## chd* → cyclo[CH2CHCHCHCHCH]* + H* on the (111) facet of Ir precovered with 2.9 PF3 per square nanometre, 1.03 nm² cell, chd: 1,3-cyclohexadiene
optB88-vdW//rev-vdW-DF2 results
remark: the same calculation in rev-vdW-DF2 missed its lab check on clean surfaces' barriers; any barrier to entering the layer is left out
transition-state energy referenced to the vapour-phase reactant: -1.56 eV

## elementary step CH3OH* ⟶ CH2OH* + H* on a Ru(0001) surface precovered with 2,4-dimethylpentadienyl (C7H11) at 1.3 nm⁻², 1.59 nm² cell, dmpd: 2,4-dimethylpentadienyl
rev-vdW-DF2 results
remark: this method missed its lab check on clean surfaces' barriers; any barrier to entering the layer is left out
transition-state energy referenced to the vapour-phase reactant: 0.04 eV

## the reaction MoH2(EtCp)2* → MoH2(EtCp)* + (EtCp)* on Mo(110) precovered with 9.1 O per nm², 1.75 nm² cell
r2SCAN+rVV10//rev-vdW-DF2 results
remark: the same calculation in rev-vdW-DF2 missed its lab check on clean surfaces' barriers
transition-state energy referenced to the vapour-phase reactant: -3.75 eV
transition-state destabilisation relative to the clean surface, both energies referenced to the gas (positive = less stable): 1.09 eV

## CH3OH* dissociation to CH3O* and H* on Rh(211) with 1.7 preadsorbed methylcyclopentadienyl groups per nm², periodic surface cell of 1.78 square nanometres
RPBE//rev-vdW-DF2 results
remark: the layer has a lower arrangement that the search missed; any barrier to entering the layer is left out
transition-state energy referenced to the vapour-phase reactant: 0.60 eV